Calculated properties

An Al atom (in AlCl2; bonded to 2 Cl, and to 3 O of the surface) of the adsorbed product of the step O-H* + AlCl3 → O-AlCl2* + HCl on hydroxylated alpha-phase Al2O3 (0001) with 15.3 × 10¹⁴ bridging OH groups per cm² (areal coverage of 0.73 per square nanometer) was studied in PBEsol ΔSCF on r2SCAN+rVV10 geometries (remark: its lab check passed, but had no case like this; its calibration, in a metal, may not carry over; the product may have lower forms), where its Al 2p3/2 binding energy (referenced to the vacuum level of the adsorbate-free surface, calibrated to one measured line) equals 78.43 eV. Within r2SCAN+rVV10, the reaction Cu(acac)2 → Cu(acac)* + acac* (dissociative adsorption) on clean (111) surface of Rh (slab model with a 0.99 nm² lateral cell) (remark: crowded by its periodic images; r2SCAN+rVV10's magnetism here may be an artefact; the saddle covers only a later part of the step) is found to have a R(Cu-O) in the transition-state geometry, shorter of the two bonds broken of 2.64 Å, a TS bond length of the longer of the two Cu–O bonds that are cleaved of 4.04 Å and a lower bound on ν‡ (imaginary mode, absolute value) of 52 cm⁻¹. H2 on β-Si3N4(0001) with 6.0 F and 6.0 NH per nm² (associative (non-dissociative) adsorption at 0.67 nm⁻²) was studied in RPBE-D3//r2SCAN+rVV10 (remark: not checked against measurements), where its adsorbate binding energy E_b (more negative = stronger binding) equals -0.10 eV. N on O's site in amorphous Ga2O3 (at an O site originally bonded to Ga at 1.83 Å, Ga at 1.90 Å, Ga at 1.93 Å) was studied in HSE06 hybrid DFT (remark: a learned potential made the glass; not checked against measurements, and a related check on crystals missed; the RPA puts such levels lower in energy; one site in one model), where its (+/−) thermodynamic transition level below the conduction band edge equals 1.54 eV. Within CCSD(T)//ωB97X-D3(BJ), the gas-phase ion-pair formation e⁻ + PH2(NHMe) → PH(NHMe)⁺ + H⁻ + e⁻ (remark: not checked against measurements) is found to have a thermodynamic threshold energy at 0 K of 9.39 eV. Within ωB97X-D3(BJ), an intermediate in the gas-phase ligand-exchange reaction TiI4 + Al(C2H5)3 → Ti(C2H5)I3 + Al(C2H5)2I (S = 0, new bonds formed and old bonds not yet broken) is found to have an entropy relative to the separated reactants at 298 K and 1 bar of -196.6 J/(mol K), an internuclear distance R(Ti–Al) of the additional bond between the two reactant fragments of 2.65 Å, a MBO of the extra Ti–Al bond between the two reactants of 0.24, an internuclear distance R(Ti–C) of the additional bond between the two reactant fragments of 2.50 Å, a MBO of the extra Ti–C bond between the two reactants of 0.44 and a Hirshfeld charge of the first reactant fragment of -0.09 e. the gas-phase dissociation PdMe → Pd + CH3 was studied in PBE0-D3(BJ)//ωB97X-D3(BJ) (remark: not checked against measurements), where its bond cleavage energy at 0 K equals 1.90 eV. The reaction [O]* + Ru(tmm)(CO)3 → [O]Ru(tmm)(CO)2* + CO (Ru(tmm)(CO)3 = tricarbonyl(trimethylenemethane)ruthenium) at a full inhibitor layer of acetic acid (bound by AcOH → C2H3O* + O* + ½ H2; 3.9 per nm²) on bare Mo(110) (1.54 nm² cell) was studied in r2SCAN+rVV10 (remark: not checked against measurements; the top may be a constrained point on the way into the layer), where its TS energy relative to separated reactants equals 0.95 eV. D023 zirconium trialuminide (space group I4/mmm) (r2SCAN-relaxed structure) was studied in LAK + Boltzmann transport with a constant mean free path (remark: not checked against measurements), where its three-axis average of the transverse orbital MR at a field-mean free path product of 100 T nm equals 1.1 %, its three-axis average of the transverse orbital MR at a field-mean free path product of 1000 T nm equals 41 %, its orbital magnetoresistance with field parallel to current (average of three axes, B times mean free path = 100 T nm) equals 0.54 % and its orbital magnetoresistance with field parallel to current (average of three axes, B times mean free path = 1000 T nm) equals 19 %. Within r2SCAN meta-GGA, a Zn atom (bonded to 5 O at 1.94 to 2.15 Å) in amorphous In-Zn mixed oxide with a molar In-to-Zn ratio of 1:3 (non-defective cell, melt-quench realization 2) (remark: such values missed their lab check; a learned potential made the glass) is found to have a ⁶⁷Zn NMR quadrupolar coupling parameter C_Q of -14.3 MHz and an EFG asymmetry parameter η of 0.71. a single Ru adatom on W(110) with Pb in a quarter of its top layer was studied in RPBE (remark: not checked against measurements; the adatom is metastable, as it's lower once it enters or rearranges the surface; the added element's arrangement is assumed), where its E_d (hopping, easiest direction) equals 1.412 eV and its E_a (exchange mechanism, adatom with surface atom) equals 1.106 eV. Within LAK on r2SCAN geometries, an In atom (bonded to 6 O at 2.10 to 2.34 Å) in amorphous-phase In2O3 (non-defective cell, melt-quench realization 3) (remark: such values missed their lab check, which had only other elements; a learned potential made the glass) is found to have a C_Q (e²qQ/h) of ¹¹⁵In of 151 MHz. Within PBE0-D3(BJ)//ωB97X-D3(BJ), the homogeneous gas reaction in which RhH(CO)3 oxidatively adds NH3 to afford RhH2(NH2)(CO)3 (remark: the same calculation in ωB97M-V missed its lab check on transition metals' reaction enthalpies) is found to have a ΔH_rxn at 298 K of 96.7 kJ mol⁻¹. Within r2SCAN meta-GGA, copper (Cu) (space group Fm-3m) (tensile axis [100], superimposed isotropic tension held at 2 GPa, remaining stresses relaxed, with the hydrostatically expanded crystal as the stress and strain reference) (remark: past the first instability in r2SCAN) is found to have an enthalpy change ΔH at a tensile strain of 12.5% of 52.1 meV per atom, an enthalpy change ΔH at a tensile strain of 15% of 75.2 meV per atom, an enthalpy change ΔH at a tensile strain of 17.5% of 102.3 meV per atom, an enthalpy change ΔH at a tensile strain of 20% of 132.8 meV per atom, an enthalpy change ΔH at a tensile strain of 22.5% of 166.5 meV per atom and an enthalpy change ΔH at a tensile strain of 25% of 202.6 meV per atom. The reaction Hf* + 4 F* + HNMe2(g) → Hf vacancy + HfF3(NMe2)(g) + HF(g) at a top Hf atom (originally bonded to already come out onto the surface, 6.3 Å from its site, and has 6 F) on fluorinated monoclinic HfO2(-111), with 18.3 F per nm² (in a rebuilt form of the surface, 1.31 nm² cell) was studied in rev-vdW-DF2//r2SCAN+rVV10 (remark: r2SCAN+rVV10 missed its lab check on which materials etch; the surface has many rebuilt forms, and lower ones may exist; the surface is metastable, as it has a lower form), where its overall reaction energy, normalised to the number of atoms removed equals 3.30 eV. the gas-phase dissociation HfBr(NMe2)3⁺ → Hf(NMe2)3⁺ + Br was studied in ωB97M-V//ωB97X-D3(BJ) (remark: not checked against measurements), where its energy change on dissociation at 0 K equals 2.75 eV.